[PBEsol] rhombohedral Ge4SSeTe2 [No. 160], neutral selenium monovacancy, 32 atoms per supercell: mean outward shift of the defect site's first shell of neighbours = -0.637 Å, largest shift of a host atom = 3.139 Å
[r2SCAN+SOC] tetragonal HfZrAg2 (110) surface [No. 99], t_film = 12.1 Å: work function = 4.23 eV